First-principles data

scalar-relativistic CCSD(T) predicts that an isolated system of one neutral sulfur atom and one neutral lead atom (lowest electronic state found, head-on collision, vs. center-of-mass energy) (remark: not checked against measurements) has a minimum internuclear distance at a collision energy of 300 eV of 0.856 Å, a minimum internuclear distance at a collision energy of 1000 eV of 0.615 Å and a minimum internuclear distance at a collision energy of 3000 eV of 0.4282 Å. scalar-relativistic MP2 gives an isolated pair of neutral Co and As atoms (lowest electronic state found, head-on collision, by centre-of-mass energy) (remark: not checked against measurements; far from CCSD(T), as second order isn't enough) a minimum internuclear distance at a collision energy of 1 eV of 1.557 Å, a minimum internuclear distance at a collision energy of 3 eV of 1.505 Å, a minimum internuclear distance at a collision energy of 10 eV of 1.384 Å and a minimum internuclear distance at a collision energy of 30 eV of 1.215 Å. scalar-relativistic r2SCAN predicts that an isolated pair of neutral W atoms (lowest electronic state found, head-on collision, by centre-of-mass energy) (remark: not checked against measurements) has a minimum internuclear distance at a collision energy of 300 eV of 0.975 Å, a minimum internuclear distance at a collision energy of 1000 eV of 0.756 Å and a minimum internuclear distance at a collision energy of 3000 eV of 0.577 Å. scalar-relativistic PBE0 predicts that an isolated pair of neutral Na and Al atoms (lowest electronic state found, head-on collision, by centre-of-mass energy) (remark: not checked against measurements) has a minimum internuclear distance at a collision energy of 1000 eV of 0.3445 Å and a minimum internuclear distance at a collision energy of 3000 eV of 0.2108 Å. scalar-relativistic r2SCAN gives an isolated system of one neutral helium atom and one neutral scandium atom (lowest electronic state found, head-on collision, vs. center-of-mass energy) (remark: not checked against measurements) a minimum internuclear distance at a collision energy of 1000 eV of 0.2063 Å and a minimum internuclear distance at a collision energy of 3000 eV of 0.1055 Å. scalar-relativistic Hartree-Fock gives an isolated pair of neutral Y and Tc atoms (lowest electronic state found, head-on collision, by centre-of-mass energy) (remark: not checked against measurements) a minimum internuclear distance at a collision energy of 3000 eV of 0.4705 Å. scalar-relativistic CCSD(T) gives an isolated system of one neutral cesium atom and one neutral gold atom (lowest electronic state found, head-on collision, vs. center-of-mass energy) (remark: not checked against measurements; less sure, as one determinant describes the pair poorly) a minimum internuclear distance at a collision energy of 1000 eV of 0.781 Å. scalar-relativistic CCSD(T) gives an isolated pair of neutral F and Rb atoms (lowest electronic state found, head-on collision, by centre-of-mass energy) (remark: not checked against measurements) a minimum internuclear distance at a collision energy of 1 eV of 1.562 Å, a minimum internuclear distance at a collision energy of 3 eV of 1.493 Å, a minimum internuclear distance at a collision energy of 10 eV of 1.330 Å, a minimum internuclear distance at a collision energy of 30 eV of 1.106 Å, a minimum internuclear distance at a collision energy of 100 eV of 0.864 Å and a minimum internuclear distance at a collision energy of 300 eV of 0.658 Å. scalar-relativistic PBE0 gives an isolated system of one neutral manganese atom and one neutral tellurium atom (lowest electronic state found, head-on collision, vs. center-of-mass energy) (remark: not checked against measurements) a minimum internuclear distance at a collision energy of 1000 eV of 0.616 Å and a minimum internuclear distance at a collision energy of 3000 eV of 0.440 Å. scalar-relativistic LDA gives an isolated system of one neutral chlorine atom and one neutral tungsten atom (lowest electronic state found, head-on collision, vs. center-of-mass energy) (remark: not checked against measurements) a minimum internuclear distance at a collision energy of 300 eV of 0.822 Å, a minimum internuclear distance at a collision energy of 1000 eV of 0.588 Å and a minimum internuclear distance at a collision energy of 3000 eV of 0.4167 Å. scalar-relativistic ωB97M-V gives an isolated system of one neutral beryllium atom and one neutral aluminum atom (lowest electronic state found, head-on collision, vs. center-of-mass energy) (remark: not checked against measurements) a minimum internuclear distance at a collision energy of 1000 eV of 0.2298 Å and a minimum internuclear distance at a collision energy of 3000 eV of 0.1223 Å. scalar-relativistic CCSD(T) predicts that an isolated system of one neutral rhodium atom and one neutral tantalum atom (lowest electronic state found, head-on collision, vs. center-of-mass energy) (remark: not checked against measurements) has a minimum internuclear distance at a collision energy of 300 eV of 0.939 Å and a minimum internuclear distance at a collision energy of 3000 eV of 0.528 Å. scalar-relativistic LDA gives an isolated pair of neutral Sc and Zn atoms (lowest electronic state found, head-on collision, by centre-of-mass energy) (remark: not checked against measurements) a minimum internuclear distance at a collision energy of 1 eV of 1.993 Å, a minimum internuclear distance at a collision energy of 3 eV of 1.794 Å, a minimum internuclear distance at a collision energy of 10 eV of 1.510 Å, a minimum internuclear distance at a collision energy of 30 eV of 1.239 Å, a minimum internuclear distance at a collision energy of 100 eV of 0.961 Å and a minimum internuclear distance at a collision energy of 300 eV of 0.722 Å. scalar-relativistic r2SCAN predicts that an isolated system of one neutral silicon atom and one neutral tellurium atom (lowest electronic state found, head-on collision, vs. center-of-mass energy) (remark: not checked against measurements) has a minimum internuclear distance at a collision energy of 1000 eV of 0.558 Å and a minimum internuclear distance at a collision energy of 3000 eV of 0.3751 Å. scalar-relativistic MP2 gives an isolated pair of neutral As and Kr atoms (lowest electronic state found, head-on collision, by centre-of-mass energy) (remark: not checked against measurements) a minimum internuclear distance at a collision energy of 1 eV of 2.631 Å, a minimum internuclear distance at a collision energy of 3 eV of 2.146 Å, a minimum internuclear distance at a collision energy of 10 eV of 1.714 Å, a minimum internuclear distance at a collision energy of 30 eV of 1.414 Å, a minimum internuclear distance at a collision energy of 100 eV of 1.100 Å and a minimum internuclear distance at a collision energy of 300 eV of 0.836 Å. scalar-relativistic LDA predicts that an isolated system of one neutral strontium atom and one neutral technetium atom (lowest electronic state found, head-on collision, vs. center-of-mass energy) (remark: not checked against measurements) has a minimum internuclear distance at a collision energy of 1000 eV of 0.654 Å and a minimum internuclear distance at a collision energy of 3000 eV of 0.4669 Å.